Calculated properties

NaCuS2 (Pnnm) by r²SCAN => principal component of the electric field gradient at the sodium site 0.71 ×10²¹ V/m², Na quadrupolar asymmetry parameter ηQ 0.75, size of the Na NMR quadrupolar coupling CQ 1.79 MHz, Na NQR frequency ν_NQR (highest line) 0.975 MHz, principal component of the electric field gradient at the copper site -4.74 ×10²¹ V/m², Cu quadrupolar asymmetry parameter ηQ 0.29
GaNbNiRu (I-4m2) by r²SCAN => principal component of the electric field gradient at the gallium site 3.34 ×10²¹ V/m², Ga quadrupolar asymmetry parameter ηQ 0.00, size of the Ga NMR quadrupolar coupling CQ 13.8 MHz, Ga NQR frequency ν_NQR (highest line) 6.90 MHz
Ga2LaRh2Sc (P-3m1) by r²SCAN => principal component of the electric field gradient at the lanthanum site -3.68 ×10²¹ V/m², La quadrupolar asymmetry parameter ηQ 0.00, size of the La NMR quadrupolar coupling CQ 18.3 MHz, La NQR frequency ν_NQR (highest line) 3.92 MHz, principal component of the electric field gradient at the scandium site 4.31 ×10²¹ V/m², Sc quadrupolar asymmetry parameter ηQ 0.00
C14H24Cu2O22 (P-1) by r2SCAN+rVV10 => principal component of the electric field gradient at the copper site -12.9 ×10²¹ V/m², Cu quadrupolar asymmetry parameter ηQ 0.13, size of the Cu NMR quadrupolar coupling CQ 68.4 MHz, Cu NQR frequency ν_NQR (highest line) 34.3 MHz
F4Ge (I4/mmm) by r2SCAN+rVV10 => principal component of the electric field gradient at the germanium site -21.6 ×10²¹ V/m², Ge quadrupolar asymmetry parameter ηQ 0.00, size of the Ge NMR quadrupolar coupling CQ 102 MHz, Ge NQR frequency ν_NQR (highest line) 17.1 MHz
F3HMg (P2_1/m) by r2SCAN+rVV10 => principal component of the electric field gradient at the magnesium site 1.10 ×10²¹ V/m², Mg quadrupolar asymmetry parameter ηQ 0.43, size of the Mg NMR quadrupolar coupling CQ 5.29 MHz, Mg NQR frequency ν_NQR (highest line) 1.53 MHz, principal component of the electric field gradient at the hydrogen site 1.79 ×10²¹ V/m², H quadrupolar asymmetry parameter ηQ 0.03
β-Hg2MoO4 (P2_1/c) by r2SCAN+rVV10 => principal component of the electric field gradient at the molybdenum site -3.40 ×10²¹ V/m², Mo quadrupolar asymmetry parameter ηQ 0.84, size of the Mo NMR quadrupolar coupling CQ 1.81 MHz, Mo NQR frequency ν_NQR (highest line) 0.491 MHz
SrRhIrGa2 (I-4m2) by r²SCAN => principal component of the electric field gradient at the strontium site -8.62 ×10²¹ V/m², Sr quadrupolar asymmetry parameter ηQ 0.00, size of the Sr NMR quadrupolar coupling CQ 63.6 MHz, Sr NQR frequency ν_NQR (highest line) 10.6 MHz, principal component of the electric field gradient at the rhodium site 7.32 ×10²¹ V/m², Rh quadrupolar asymmetry parameter ηQ 0.00